HSE06-D3(BJ)//r2SCAN+rVV10 predicts that tricarbonyl(cycloheptatriene)molybdenum adsorbed on a full inhibitor layer of acetylacetone (enol) (bound by Hacac + NH2* → C5H7O2* + NH3; 3.4 per nm²) on amorphous Si3N4 with 4.3×10¹⁴ cm⁻² NH2 and 4.3×10¹⁴ cm⁻² NH (1.16 nm² periodic slab model) (remark: not checked against measurements; one patch of a glass that a learned potential made; the slab has a lower form) has a molecular ΔE_ads (negative for binding) of -0.65 eV.